DFT results

We ran HSE06-D3(BJ)//r²SCAN+rVV10 on the etch step (*O)SiF3 + HCl(g) → *OH + SiClF3(g) (HCl breaking the last Si-O back bond; once the site has reacted with 2 HF) on amorphous SiO2 with a surface F coverage of 4.1 nm⁻² (reaction site: Si, initial bonds to F: 1.56, 1.57 and 1.57 Å, to O: 1.60 Å, bond broken: 1.60 Å, cell area: 1.45 nm²) (remark: r2SCAN+rVV10 missed its lab check on barriers; one patch of a glass that a learned potential made; one site of one small amorphous model; the surface is metastable, as it has a lower form) and found that its barrier height ΔE‡ above the adsorbed pre-reaction complex is 1.47 eV, its E(TS) − E(separated reactants) is 1.25 eV, its reverse barrier from the adsorbed products is 1.13 eV and its effective activation energy Ea,eff (largest rise from any state to any subsequent state, desorption included) is 1.47 eV.